Simulation summary

We ran MACE-MPA-0 (machine-learned potential) on monoclinic Al4 Ga1 La3 O14 Sn1 in #5 and found that its energy of mixing ΔE_mix (reference states: La₃Ga₅SnO₁₄ and La₃Al₅SnO₁₄, both in space group P321) is 0.079 meV/atom.